Simulation summary

1. Ca(H2PO4)2·H2O (space group P-1), (-123) surface, ending in H over H (out of CaH4O5), O (out of HPO2), H2O (out of CaH4O5), O (out of PO2), PO (out of PO2), H, CaH2O4 (out of CaH4O5), HPO (out of HPO2), HPO2, CaH3O5 (out of CaH4O5) and PO2: r2SCAN+rVV10 surface energy σ 0.46 J/m²